DFT results

Formula	Symmetry	System	Functional	Work function [eV]
intermetallic Co3Ga2Sn2 (1 0 0)	Immm	-	r2SCAN	4.55
half-Heusler VCoSb (1 1 0)	-	-	r2SCAN	4.43
Sc3Cu2Ga	P-3m1	(0001) surface	r2SCAN	3.11
titanium chromium germanide Ti4Cr2Ge5	Ibam	(0 0 1) surface, spin-paired calculation	PBEsol	4.22
NiAl3	Pnma	(111) surface, no spin	r2SCAN	4.07
copper telluride Cu2Te3	C2/m	(1 1 3) surface	r²SCAN+rVV10	4.97
praseodymium rhodium germanide PrRhGe3	I4mm	(1 0 0) surface	r2SCAN	4.07
intermetallic TiV5 (1 1 0)	C2/m	-	PBEsol	3.94
intermetallic MnRu3 (0001)	P6_3/mmc	-	r2SCAN	4.80
manganese aluminum silicide MnAl2Si	P6_3/mmc	(10-10) surface	r2SCAN	4.53
intermetallic Fe2TiGa (3 1 1)	Fm-3m	-	r2SCAN	3.82
intermetallic Ti4Sn (1 0 -3)	P2_1/m	-	r2SCAN	4.05